First-principles data

1. trigonal In3Al3P2Sb4 [P3m1]: PBEsol formation energy -0.12 eV/atom
2. SrCaB4C4 [I422]: PBEsol formation energy -0.32 eV/atom
3. scheelite lanthanum orthoniobate: LDA (remark: doubtful: it includes the strain energy of another functional's geometry) formation energy -3.48 eV/atom
4. Mg2Y3Al [P-3m1]: r2SCAN+SOC formation energy -0.26 eV/atom
5. MAX-phase Mo2GaC: TPSS formation energy -0.18 eV/atom
6. Nb2SiSb3 [P-4m2]: HSE06 (remark: doubtful: it includes the strain energy of another functional's geometry) formation energy -0.29 eV/atom
7. monoclinic Na2TlInI4 [P2/m]: PBEsol formation energy -1.02 eV/atom
8. tetragonal ScZrAuZn [P4mm]: TM (remark: doubtful: it includes the strain energy of another functional's geometry) formation energy -0.45 eV/atom
9. hexagonal LiSr2AgAs2 [P-6m2]: BEEF-vdW formation energy -0.91 eV/atom
10. Mg2CoZnCu2 [C2/m]: r2SCAN+rVV10 formation energy -0.03 eV/atom
11. orthorhombic AgHg2BSe2S2 [Pmn21]: HSE06 formation energy -0.27 eV/atom
12. monoclinic Pt2CoNi [C2/m]: LDA (remark: doubtful: it includes the strain energy of another functional's geometry) formation energy 0.02 eV/atom
13. monoclinic MgPbHg2S4 [Cm]: LDA (remark: doubtful: it includes the strain energy of another functional's geometry) formation energy -0.64 eV/atom
14. TiCu4Al3 [I4/mmm]: r2SCAN-L (remark: doubtful: it includes the strain energy of another functional's geometry) formation energy -0.21 eV/atom
15. orthorhombic YAgTe2 [Pmm2]: SevenNet-l3i5 (machine-learned potential) formation energy -0.84 eV/atom
16. trigonal SrAg2Te2 [P-3m1]: r2SCAN formation energy -0.87 eV/atom